First-principles data

orthorhombic Al4 Cu1 Ni1 Ru2 (space group Pmmm)
functional: r2SCAN-L
density of states within about 0.4 eV of the Fermi level: 0.295 states/eV per atom

PbSrHfS4 (space group Cmmm)
functional: r2SCAN
remark: doubtful
mean electron effective mass: 0.27 electron masses

Cu2MoCl6 (space group R-3), sheet, 2 layers
functional: rev-vdW-DF2
density of states within about 0.2 eV of the Fermi level: 0.503 states/eV per atom
spin polarisation near the Fermi level: 99.98 %
largest spin moment on one atom: 1.760 μB

monoclinic Mo3 P8 Ta3 W2 (space group Pm), neutral P vacancy defect (VP) (site 8 of 8), 32-atom supercell
functional: r2SCAN
mean outward shift of the defect site's first shell of neighbours: -0.005 Å
largest shift of a host atom: 0.067 Å

tetragonal As1 Mn1 Ni14 (space group P4/mmm), neutral Ni vacancy defect (VNi) (site 1 of 5), 32 atoms per supercell, pure elements as reference
functional: r2SCAN
formation energy: 1.46 eV

FeIr3 (space group P4/mmm), Pd substituting for Fe, 1 in 8
functional: HSE06
remark: doubtful
substitution energy: 1.32 eV

TiHf2NbC4 (space group P2/m), neutral Hf-on-Nb antisite, 32-atom cell
functional: r2SCAN
density of states within about 0.4 eV of the Fermi level: 0.190 states/eV per atom

monoclinic Ba4 Ca2 Ge1 Sn1 Te8 (space group C2/m)
functional: mBEEF
remark: doubtful: it includes the strain energy of another functional's geometry
formation energy: -1.44 eV per atom

tetragonal Mo1 Nb6 Ru1 (space group I4/mmm), Au substituting for Ru (AuRu), site fraction 1/4
functional: r2SCAN+SOC
density of states within about 0.4 eV of the Fermi level: 0.708 states/eV per atom

Al1 H1 Si1 Sr1, (11-20) film, ca. 8 Å thick, outermost hydrogen exchanged for fluorine
functional: HISS
ionization potential: 4.43 eV

rhombohedral Co1 La2 Si1 (11-20) (space group R3m), 6.1-Å-thick slab
functional: HSE06
calculated band gap: 0.00 eV

trigonal Cu8 In3 Mg1 (space group P3m1), neutral Cu vacancy defect (VCu) (site 1 of 4), 36 atoms per supercell, pure elements as reference
functional: r2SCAN
formation energy: 0.93 eV

MgZnSi2O6 (space group C2/c), (001) surface, 9.9 Å film
functional: r2SCAN+D3(BJ)
ionization potential: 6.75 eV

monoclinic Pb8 S3 Se3 Te2 (space group Pm), neutral Se vacancy defect (VSe) (site 1 of 3), 32 atoms per supercell, pure elements as reference
functional: r2SCAN+rVV10
formation energy: 2.58 eV

1T-ZrTe2, Na substituting for Zr (NaZr), site fraction 1/9
functional: optB88-vdW
remark: doubtful: it includes the strain energy of another functional's geometry
substitution energy: 2.46 eV

β-MgMoO4, Ga substituting for Mg (GaMg) (site 1 of 2), site fraction 1/8
functional: r2SCAN
lattice constant a: 10.29 Å
lattice constant b: 9.197 Å
lattice constant c: 7.049 Å
mean distance from the doped site to its 6 nearest neighbours: 1.997 Å
change in volume per atom: -1.135 %

tetragonal Cd1 Mg1 Te4 Zn2 (space group I-4), neutral Cd vacancy defect (VCd), 40 atoms per supercell, pure elements as reference
functional: LDA
remark: doubtful: it includes the strain energy of another functional's geometry
formation energy: 2.72 eV

rhombohedral Ni1 Si2 Sr1 (11-20) (space group R3m), 9.7-Å-thick slab
functional: HSE03
work function: 3.34 eV

orthorhombic Cd1 S3 Se1 Zn3 (space group Pmm2), neutral S vacancy defect (VS) (site 2 of 3), 32-atom supercell
functional: r2SCAN
mean outward shift of the defect site's first shell of neighbours: -0.208 Å
largest shift of a host atom: 0.647 Å

orthorhombic Bi1 O8 Sc2 W1 (space group Cmmm), N substituting for O (NO) (next to 2 Sc and 1 W), site fraction 1/16
functional: r2SCAN
lattice constant a: 6.703 Å
lattice constant b: 6.883 Å
lattice constant c: 6.475 Å
mean distance from the doped site to its 3 nearest neighbours: 2.036 Å
change in volume per atom: -0.582 %

monoclinic Ge2 O6 V1 (0 0 1) (space group C2/c), 5.2-Å-thick slab
functional: HSE06
calculated band gap: 0.86 eV

trigonal Ag2 Al1 Cu2 (space group P3m1), neutral Ag vacancy defect (VAg) (next to 6 Ag and 6 Cu), 40-atom supercell
functional: PBEsol
density of states within about 0.4 eV of the Fermi level: 0.285 states/eV per atom

Sb3AsS6 (space group Pmc21), sheet, 2 layers
functional: r2SCAN+D3(BJ)
calculated smallest direct gap: 1.228 eV

tetragonal Fe1 In1 Mn2 N1 (space group P4/mmm), neutral Mn vacancy defect (VMn), 30 atoms per supercell, pure elements as reference
functional: PBEsol
remark: doubtful: it relaxed to a cell whose proportions differ from the given one's by over 8%
formation energy: 0.34 eV